Computed values

With r2SCAN+rVV10, we obtain for tetrakis(tert-butoxo)hafnium adsorbed on a full inhibitor layer of trimethoxy(propyl)silane (bound by Si(nPr)(OMe)3 → SiC6H15O3* + ½ H2; 1.9 per nm²), less one molecule per cell, on pristine Ru(0001) (1.57 nm² cell) a shortest H–Ru distance between the molecule and the surface (H in the molecule, Ru in the surface) of 2.45 Å, a vertical position of the precursor's Hf atom relative to the topmost non-hydrogen atom of the unperturbed layer, positive above of 1.5 Å and a q_Bader of the adsorbed molecule of -0.10 e.